1. the gas-phase reaction [BMeCl2]2 → 2 BMeCl2: r2SCAN-D4//PBE0-D3(BJ) (remark: not checked against measurements; the dimer is a loose pair) ΔH<sub>diss</sub> at 298 K 10.7 kJ mol⁻¹